First-principles data

[r²SCAN molecular dynamics] clean Pt(111) surface, one impact of a neutral 14.3 eV Xe atom, incidence angle 45° from the surface normal, impact parameters 0.94 and 1.90 Å to two top-layer Pt atoms, slab at 0 K, depth measured from the topmost host atom, positive inward (remark: one trajectory, not a mean): projectile depth at 90.4 fs = -1.65 Å, projectile depth at 101.5 fs = -1.58 Å, projectile depth at 130.6 fs = -1.87 Å, projectile depth at 170.1 fs = -2.58 Å, projectile depth at 228.3 fs = -3.73 Å, projectile depth at 267.2 fs = -4.49 Å
[r²SCAN molecular dynamics] bare W(100), one impact of a neutral 25 eV He atom, incident along the normal, on a line that passes 0.70 Å from W at the top and 1.57 Å from W 1.5 Å below the top, slab at 0 K, depths below the host's highest atom, negative above it (remark: one trajectory, not a mean): projectile depth at 10.8 fs = -0.54 Å, projectile depth at 12.8 fs = -0.48 Å, projectile depth at 18.9 fs = -0.45 Å, projectile depth at 25 fs = -0.68 Å, projectile depth at 31.4 fs = -2.03 Å, projectile depth at 37.2 fs = -3.84 Å
[r²SCAN molecular dynamics] Cl-Si(100)(2×1) with one Si-Cl bond on each dimer atom, one impact of a neutral 35 eV Ar atom, incident along the normal, aimed at a point 0.1 Å from the highest Si atom, on a line that passes 0.75 Å from Cl 1.9 Å above the top and 0.10 Å from Si at the top, slab at 0 K, depths below the host's highest atom, negative above it (remark: one trajectory, not a mean): projectile depth at 31.4 fs = -2.47 Å, projectile depth at 41.3 fs = -2.11 Å, projectile depth at 83.2 fs = -1.33 Å, projectile depth at 155.2 fs = -1.49 Å, projectile depth at 215.2 fs = -2.48 Å, projectile depth at 269 fs = -3.68 Å